Crystal; System; Theory; Quadrupole coupling eQVzz/h of ²⁵Mg [MHz]; Net spin on the atom (in its Voronoi cell) [electrons]; Net s spin on the atom (in its PAW sphere) [electrons]; Net p spin on the atom (in its PAW sphere) [electrons]
periclase (MgO); substitutional Co impurity at the Mg site, charge 0, spin 3/2, about D2h symmetry, nucleus: Mg with 6 O at 2.09 to 2.10 Å, 4.21 Å from the atom with the most spin, mean of 6 alike; DFT-HSE06; -0.30; 0.003; 0.001; 0.001